CoYSi₃ in I4mm; r2SCAN; bulk modulus B: 131 GPa
Cd₃Cs₂S₄ in Pnma; r2SCAN+rVV10; bulk modulus B: 29 GPa
SnSrBa in Pnma; PBEsol; bulk modulus B: 26 GPa
FeMnZrHfSi₂ in Pmc2₁; r2SCAN; bulk modulus B: 141 GPa